[DFT (r2SCAN)] CrMn3Se6 (space group R-3): nearest neighbours (Mn–Se) = 2.55 Å, nearest neighbours (Cr–Se) = 2.56 Å